Calculated properties

When Zr₂Sn (I4/mmm) (with the lattice vectors of Ta₂Sn) is calculated with hybrid DFT (HSE06), the electronic density of states near the Fermi level (within about 0.2 eV) is 0.399 states/eV per atom and the Fermi-surface average of v_F is 3.982 10⁵ m/s. We ran DFT-LDA on LaScNb2O8 (I-4) and found that its calculated band gap E_g is 3.45 eV. When Zn₄RhNi (I4/mmm) is calculated with DFT (PBEsol), the enthalpy of formation is -0.21 eV/atom. When In4BAs2PSb2 (Cm) (-2.4% biaxial strain in the (001) plane, other dimensions held) is calculated with DFT (r2SCAN), the ⟨d_NN⟩ is 2.405 Å, the minimum first-shell distance around In is 2.516 Å and the maximum first-shell bond length around indium is 2.803 Å. We ran r2SCAN+SOC on NbNiPt (C2/c) (+3% biaxial strain parallel to (001)) and found that its electronic density of states near the Fermi level (within about 0.2 eV) is 0.689 states/eV per atom. When YCuMnGe2 (I-4m2) (-0.75% uniaxial strain along [110]) is calculated with hybrid DFT (HSE06), the mean atomic volume is 17.9 A^3/atom. When Lu8Si5C (I-4) (on the lattice of Sc8Si5C) is calculated with MS-PBEl, the electronic density of states near the Fermi level (within about 0.4 eV) is 0.331 states/eV per atom. When Ni5InP (P4/mmm) is calculated with hybrid DFT (HSE06) (remark: doubtful: it includes the strain energy of another functional's geometry), the enthalpy of formation is -0.37 eV/atom. When ferroselite (iron diselenide) is calculated with hybrid DFT (HSE06), the calculated direct gap E_g,dir is 2.223 eV. When InGa2Al3As6 (P3m1) (+1.5% biaxial strain in the (0001) plane) is calculated with DFT (PBEsol), the calculated band gap E_g is 0.40 eV. When In₂Si₂S₃O₃ (P1) (+1% [001] uniaxial strain) is calculated with PET-MAD-S 1.6 (machine-learned potential), the frequency of the lowest Γ-point optical mode (negative values denote imaginary frequencies) is 59.82 cm-1. When LaCo₃Al₂ (P6/mmm) is calculated with hybrid DFT (HSE06), the electronic density of states near the Fermi level (within about 0.4 eV) is 0.394 states/eV per atom, the spin polarization near E_F is 26.54 % and the highest spin moment of any atom is 1.889 μ_B. When YNi₂Cu₄ (I4/mmm) is calculated with DFT (r2SCAN), the e-ph resistivity at 300 K (I ∥ c) is 24.19 uOhm cm, the electron-phonon coupling strength λ is 0.205 and the electronic mean free path at T = 300 K is 11.24 nm. When CaZnSi (P6₃/mmc) is calculated with DFT-LDA, the electronic density of states near the Fermi level (within about 0.2 eV) is 0.201 states/eV per atom. When Sc4InGa (Amm2) is calculated with DFT (PBEsol), the mean atomic volume is 21.1 A^3/atom. When IrPt3 (I4/mmm) is calculated with DFT (PBEsol), the enthalpy of formation is 0.07 eV/atom.